Simulation summary

r2SCAN+rVV10 run on hydroxylated (101) face of α-cristobalite SiO₂ with 4.9 OH nm⁻² present as single silanols, band of the antisymmetric Si-O stretch of O bonded to La and two Si (one mode per cell) at the reacting site after the step La-O-H* + HfCl4 → La-O-HfCl3* + HCl (earlier: LaCp3 binds at O-H and loses Cp as CpH, then H2O replaces the grafted group's Cp with OH, releasing CpH (twice)), computational cell 1.6 nm² in area (remark: not checked against measurements; the product may have lower forms) finished: infrared band strength per cell for out-of-plane polarisation = 150 km/mol